PBE gives In3ScO6 [R3] a ΔE_f of -2.04 eV per atom.